Computed values

- gaseous CdBr, name: cadmium monobromide: binary-encounter-Bethe (BEB) theory on Hartree-Fock orbitals with an ωB97M-V threshold (remark: not checked against measurements) electron-impact ionization rate coefficient (Maxwellian electrons, kT = 2 eV) 5.2e-16 m³/s, electron-impact ionization rate coefficient (Maxwellian electrons, kT = 3 eV) 3.4e-15 m³/s, electron-impact ionization rate coefficient (Maxwellian electrons, kT = 5 eV) 1.8e-14 m³/s, electron-impact ionization rate coefficient (Maxwellian electrons, kT = 10 eV) 7.5e-14 m³/s
- w-AlN:In with In at 16.7% of cation sites, filling adjacent (0001) cation layers successively, Al40In8N48 supercell, zero stress, monodomain: DFT (LDA) (remark: not checked against measurements) elastic constant C11 349 GPa, elastic constant C12 133 GPa, elastic constant C13 110 GPa, elastic constant C33 362 GPa, elastic constant C44 94 GPa
- the reaction CH3OH* → CH3* + OH* on Mo(110) precovered with 10.7 F per nm², 1.12 nm² cell: harmonic transition-state theory on RPBE//rev-vdW-DF2 (remark: the layer rearranges into a lower form than its reference; the layer has a lower arrangement that the search missed; counts from the reactant's rearranged layer; the top may be too high, as its layer is in a higher form than the reactant's) log10 of the forward rate constant in s⁻¹ (200 °C) 2.3, log10 of the forward rate constant in s⁻¹ (300 °C) 4.4, log10 of the forward rate constant in s⁻¹ (400 °C) 5.9
- gas-phase dissociative ionization e⁻ + HfCpCl2 → HfCl2 + Cp⁺ + 2 e⁻: B2GP-PLYP-D3(BJ)//ωB97X-D3(BJ) (remark: not checked against measurements; spin-contaminated) thermochemical threshold energy at 0 K 12.99 eV
- InGaZnO4 in a low-density amorphous state at 5.53 g/cm³, Zn atom (neighbours O at 1.89, 1.93 and 2.14 Å; H at 1.67 Å; nearest metal Zn at 2.80 Å; 1.67 Å from the defect) at an O vacancy holding one H (charge -1; as H on metal; the missing O was bonded to 1 In and 2 Zn; nearest metals Zn at 1.2 Å, In at 1.9 Å, Zn at 2.1 Å, Ga at 3.1 Å and Zn at 3.7 Å): DFT (r2SCAN) (remark: such values missed their lab check; a learned potential made the glass; metals trap two of the electrons, and in HSE06 such forms are almost never as stable as charge +1; includes a lasting rearrangement of the glass) quadrupole coupling C_Q of ⁶⁷Zn 22.6 MHz, field-gradient asymmetry η 0.38
- the reaction SiIN(C(CH3)(NCH3))(CH3)* → Me-amd* + SiI* on Si-terminated MnP-type RhSi(011) (axes b < a < c), Me-amd: N,N'-dimethylacetamidinate: rev-vdW-DF2 (remark: this method missed its lab check) activation barrier from the adsorbed reactant 0.64 eV
- conversion of adsorbed Ir(CH2CHCH2)2 and adsorbed oxygen into adsorbed Ir(CH2CHCH2) and adsorbed CH2CH(CH2)O on Ir(111): RPBE//rev-vdW-DF2 (remark: this method puts whole depositions too far uphill) reaction energy (each species adsorbed separately) -0.11 eV
- GeF(OH)2⁺ → F⁺ + Ge(OH)2 in the gas phase: ωB97M-V//ωB97X-D3(BJ) (remark: not checked against measurements) dissociation energy at 0 K 12.05 eV
- monoclinic HfO2 [P21/c], H in an interstitial position paired with Si on the Hf site (H_i–Si_Hf), charge 0, spin 1/2, about C1 symmetry, nucleus: O with 3 Hf at 2.06 to 2.16 Å, 2.85 Å from the atom with the most spin: DD-PBE0 on HSE06 geometries (remark: this charge is never the stable one) isotropic ¹⁷O hyperfine coupling a -20.0 MHz, axial ¹⁷O hyperfine coupling b (A∥ = a + 2b) -3.18 MHz, quadrupole coupling eQVzz/h of ¹⁷O -0.90 MHz, net spin on the atom (in its Voronoi cell) 0.025 electrons
- reaction GeCl4(NH3)(g) + e⁻ → GeCl3(NH3)(g) + Cl⁻(g): B2GP-PLYP-D3(BJ)//ωB97X-D3(BJ) (remark: not checked against measurements) thermochemical threshold energy at 0 K -0.14 eV
- a-Si3N4 surface bearing 4.3 NH2 groups and 4.3 NH groups per nm², reaction [C4H8O]* + Ru(chd)(CO)3 → [C4H8O]Ru(chd)(CO)2* + CO (Ru(chd)(CO)3 = tricarbonyl(1,3-cyclohexadiene)ruthenium) at a full inhibitor layer of butanal (bound by butanal → C4H8O*; 0.9 per nm²), 1.16 nm² slab cell, gas phase at 10 Pa: transition-state theory on rev-vdW-DF2//r2SCAN+rVV10 (remark: not checked against measurements; a structure isn't fully relaxed; from a constrained structure, not a true saddle; its edge-sharing tetrahedra may be unusually reactive; one patch of a glass that a learned potential made; the final products' energy is unknown; the slab has a lower form; with estimated vibrations) log10 of the net rate per site in s⁻¹, ignoring competing reactions (150 °C) -40.9, log10 of the net rate per site in s⁻¹, ignoring competing reactions (250 °C) -33.3, log10 of the net rate per site in s⁻¹, ignoring competing reactions (350 °C) -28.1
- fcc Au Σ99 STGB (tilt axis [1-10], boundary plane (771)): RPBE (remark: not checked against measurements; a lower structure may exist; the work of separation may be too high; may not be converged; may depend on the cell's size) work of separation 1.00 J/m²
- polar orthorhombic (Pca21) HfO2 with Eu on 12.5% of the cation sites and compensating vacancies on 3.12% of the O sites, stress-free, one quasi-random Hf28Eu4O62 cell: r2SCAN+rVV10 (remark: not checked against measurements) Hill bulk modulus 207 GPa, Hill shear modulus 91 GPa
- Ga1 N1, H in an interstitial position paired with F on the N site (H_i–F_N), charge +1, C1 symmetry, local vibrational mode: the 3rd highest of 4: PBEsol at r2SCAN's lattice harmonic wavenumber (72-site cell, one k-point) 767 cm-1
- a-In-Zn-O (cation ratio In:Zn = 2:1), O atom (bonded to 2 In and 2 Zn at 1.96 to 2.52 Å), defect-free, melt-quenched sample 2: HSE06 on r2SCAN geometries (remark: such values missed their lab check; a learned potential made the glass) quadrupole coupling C_Q of ¹⁷O 2.82 MHz
- HfO2 (polar orthorhombic, No. 29) doped with Al and Nb on 12.5% and 12.5% of the cation sites respectively, stress-free, single Hf24Al4Nb4O64 special quasirandom structure, collective polarization reversal through the Pbcm intermediate with oxygen crossing the cation planes: r2SCAN+rVV10 volume per cation site (at the transition state) 31.42 Å³, calculated band gap (at the transition state) 3.25 eV
- bare Ge(001)-(2×1) surface, biaxial strain −3.0%, reaction SiH2Cl2(g) → SiHCl2* + H* (dissociative adsorption) at the two atoms of one dimer (bare Ge and bare Ge), surface supercell of 2.41 nm²: transition-state theory on r2SCAN+rVV10 (remark: this method missed its lab check on barriers) log10 of the rate of crossing the barrier in s⁻¹ (from the gas at 1 Torr, per free site, 300 °C) -0.2, log10 of the rate of crossing the barrier in s⁻¹ (from the gas at 1 Torr, per free site, 400 °C) 0.0, log10 of the rate of crossing the barrier in s⁻¹ (from the gas at 1 Torr, per free site, 500 °C) 0.2, log10 of the rate constant of crossing the barrier in s⁻¹ (from the adsorbed state, 300 °C) 7.1, log10 of the rate constant of crossing the barrier in s⁻¹ (from the adsorbed state, 400 °C) 7.8, log10 of the rate constant of crossing the barrier in s⁻¹ (from the adsorbed state, 500 °C) 8.3
- bixbyite In2O3, Mg on the In site (Mg_In), charge 0, spin 1/2, on the In site with 6 O at a mean 2.19 Å, about C2 symmetry, nucleus: In with 6 O at 2.12 to 2.24 Å, 4.99 Å from the atom with the most spin, mean of 2 alike: hybrid DFT (HSE06) (remark: a lower, rearranged state exists; the isotropic part lacks core polarization) principal ¹¹⁵In hyperfine value (smallest in size) -11.9 MHz, principal ¹¹⁵In hyperfine value (middle in size) -13.2 MHz, principal ¹¹⁵In hyperfine value (largest in size) -13.4 MHz
- hydrogen interstitial defect in amorphous In-Ga-Zn oxide of metal composition In:Ga:Zn = 1:3:6: HSE06 + transition-state theory with r2SCAN prefactors (remark: a learned potential made the glass; the activation energy is too high, to judge by measurements) standard deviation over samples of the activation energy of the defect's diffusivity (charge +1, 100 to 400 °C) 0.12 eV
- zinc-blende ZnSe [F-43m], interstitial H: DFT (r2SCAN) Bader charge of the H atom (defect charge +1) -0.10 e, Bader charge of the H atom (defect charge -1) -0.49 e
- B2 Ti1 [P6/mmm], neutral vacant Ti site (Va_Ti): DFT (r2SCAN) (remark: not checked against measurements; may not be converged with the cell's size) formation energy (against bulk Ti) 5.19 eV
- gaseous MoBr⁻, anion of: molybdenum monobromide: ωB97M-V//ωB97X-D3(BJ) ground-state spin multiplicity 7
- a-In-Ga-O (cation ratio In:Ga = 3:1), In atom (bonded to 6 O; 2.45 Å from the defect) at interstitial H (charge -1; as H on metal; nearest metals Ga at 1.5 Å, In at 2.3 Å, In at 2.5 Å, In at 3.3 Å and Ga at 3.4 Å): DFT (r2SCAN) (remark: not checked against measurements; a learned potential made the glass; usually not the lowest form at this charge; includes a lasting rearrangement of the glass; without the cell's charged background, about 0.2 eV higher per unit of positive charge; with the core hole its sign may differ) initial-state In 1s binding-energy shift (relative to its element's mean in the defect-free film) 0.25 eV, initial-state In 1s binding-energy shift (relative to the same atom without the defect) 0.02 eV
- methylated amorphous SiO2 with 2.8 Si-CH3/nm² and 1.4 OH/nm² (model of SiOCH), reaction O-H* + Ru(EtCp)(dmpd) → O-Ru(EtCp)* + Hdmpd (Ru(EtCp)(dmpd) = (2,4-dimethylpentadienyl)(ethylcyclopentadienyl)ruthenium) at a full inhibitor layer of (dimethylamino)trimethylsilane (bound by SiMe3(NMe2) + H* → SiC3H9* + C2H7N; 0.7 per nm²), supercell area of 1.45 nm²: ωB97M-V//r2SCAN+rVV10 (remark: not checked against measurements; one patch of a glass that a learned potential made; the slab may have a lower form) reaction energy (from the separated reactants to the adsorbed products) 0.05 eV, reaction energy (from the separated reactants to the separated products) 1.60 eV